First-principles data

r²SCAN run on Co3CuAl2(110) (space group No. 99), 7.9 Å film finished: average nearest-neighbor distance = 2.431 Å, vertical distance between the film's topmost and bottommost nuclei = 6.371 Å, smallest interatomic separation = 2.346 Å
HSE06 run on scheelite-type ScVO4(001), 5.3 Å film finished: average nearest-neighbor distance = 1.759 Å, vertical distance between the film's topmost and bottommost nuclei = 4.434 Å, smallest interatomic separation = 1.668 Å
HSE06 run on FrLuSe2(11-20) (space group No. 166), 8.2 Å film finished: average nearest-neighbor distance = 2.958 Å, vertical distance between the film's topmost and bottommost nuclei = 7.455 Å, smallest interatomic separation = 2.662 Å
r²SCAN run on TaFeRhZn (space group F-43m), (110) surface, 6.4 Å film finished: average nearest-neighbor distance = 2.547 Å, vertical distance between the film's topmost and bottommost nuclei = 4.664 Å, smallest interatomic separation = 2.514 Å
r²SCAN run on TiTa(100) (space group No. 65), 4.6 Å film finished: average nearest-neighbor distance = 2.601 Å, vertical distance between the film's topmost and bottommost nuclei = 2.478 Å, smallest interatomic separation = 2.591 Å
r²SCAN run on ZrNi5Al4(110) (space group No. 123), 6.1 Å film finished: average nearest-neighbor distance = 2.455 Å, vertical distance between the film's topmost and bottommost nuclei = 4.688 Å, smallest interatomic separation = 2.356 Å
r²SCAN run on Ti2TaSi6 (space group C222), (001) surface, 6.5 Å film finished: average nearest-neighbor distance = 2.588 Å, vertical distance between the film's topmost and bottommost nuclei = 4.438 Å, smallest interatomic separation = 2.579 Å
r²SCAN run on TiTa8 (space group I4/mmm), (100) surface, 19.6 Å film finished: average nearest-neighbor distance = 2.807 Å, vertical distance between the film's topmost and bottommost nuclei = 17.78 Å, smallest interatomic separation = 2.731 Å
r²SCAN run on MgCuP(10-10) (space group No. 186), 13.7 Å film finished: average nearest-neighbor distance = 2.404 Å, vertical distance between the film's topmost and bottommost nuclei = 12.54 Å, smallest interatomic separation = 2.232 Å
r²SCAN run on Mg5STe4(100) (space group No. 119), 4.5 Å film finished: average nearest-neighbor distance = 2.614 Å, vertical distance between the film's topmost and bottommost nuclei = 3.841 Å, smallest interatomic separation = 2.385 Å
r²SCAN run on CuZnAs (space group F-43m), (110) surface, 8.1 Å film finished: average nearest-neighbor distance = 2.439 Å, vertical distance between the film's topmost and bottommost nuclei = 6.090 Å, smallest interatomic separation = 2.376 Å
r²SCAN run on Sc2ZnGa(110) (space group No. 225), 7.0 Å film finished: average nearest-neighbor distance = 2.864 Å, vertical distance between the film's topmost and bottommost nuclei = 4.764 Å, smallest interatomic separation = 2.852 Å
HSE06 run on inverse perovskite Ba3SiO(001), 14.8 Å film finished: average nearest-neighbor distance = 2.775 Å, vertical distance between the film's topmost and bottommost nuclei = 14.03 Å, smallest interatomic separation = 2.496 Å
r²SCAN run on ScZr2Fe(001) (space group No. 62), 8.5 Å film finished: average nearest-neighbor distance = 2.478 Å, vertical distance between the film's topmost and bottommost nuclei = 7.312 Å, smallest interatomic separation = 2.379 Å
r²SCAN run on BaAu2InSn(100) (space group No. 119), 4.6 Å film finished: average nearest-neighbor distance = 2.874 Å, vertical distance between the film's topmost and bottommost nuclei = 3.004 Å, smallest interatomic separation = 2.749 Å
PBEsol run on HfPd3, thin (0001)-oriented layer, about 12 Å thick, with Ag for the outermost Pd finished: average nearest-neighbor distance = 2.736 Å, vertical height h between the lowest and highest atoms = 9.753 Å, nearest-neighbor distance between a substituted site and the rest of the film = 2.831 Å
r²SCAN run on Sc4Rh5In(110) (space group No. 123), 9.1 Å film finished: average nearest-neighbor distance = 2.687 Å, vertical distance between the film's topmost and bottommost nuclei = 7.367 Å, smallest interatomic separation = 2.622 Å
r²SCAN run on W5Ag (space group Cmmm), (100) surface, 9.1 Å film finished: average nearest-neighbor distance = 2.625 Å, vertical distance between the film's topmost and bottommost nuclei = 7.661 Å, smallest interatomic separation = 2.550 Å
r²SCAN run on Ba2Sr2P2O (space group I4/mmm), (100) surface, 9.6 Å film finished: average nearest-neighbor distance = 2.777 Å, vertical distance between the film's topmost and bottommost nuclei = 8.326 Å, smallest interatomic separation = 2.432 Å
HSE06 run on RbAuS2 (space group Cmcm), (100) surface, 8.5 Å film finished: average nearest-neighbor distance = 2.567 Å, vertical distance between the film's topmost and bottommost nuclei = 5.797 Å, smallest interatomic separation = 2.339 Å
HSE06 run on Sr2OTe(110) (space group No. 63), 12.2 Å film finished: average nearest-neighbor distance = 2.527 Å, vertical distance between the film's topmost and bottommost nuclei = 11.34 Å, smallest interatomic separation = 2.217 Å
r²SCAN run on Rb5ClI4(010) (space group No. 71), 10.8 Å film finished: average nearest-neighbor distance = 3.551 Å, vertical distance between the film's topmost and bottommost nuclei = 7.438 Å, smallest interatomic separation = 3.378 Å
r²SCAN run on BSi2P(110) (space group No. 122), 15.8 Å film finished: average nearest-neighbor distance = 2.049 Å, vertical distance between the film's topmost and bottommost nuclei = 14.46 Å, smallest interatomic separation = 1.888 Å
r²SCAN run on Ga2Al3(10-11) (space group No. 166), 10.0 Å film finished: average nearest-neighbor distance = 2.670 Å, vertical distance between the film's topmost and bottommost nuclei = 9.428 Å, smallest interatomic separation = 2.639 Å